r²SCAN gives Ag impurity at the Σ9 (114)[1-10] symmetric tilt grain boundary in body-centered cubic Mo (one Mo atom replaced by solute per 0.84 nm² of GB, 1.3 Å from the boundary plane) (remark: this method missed its lab check) a segregation energy from a substitutional site in bulk Mo (negative if bound) of -0.49 eV.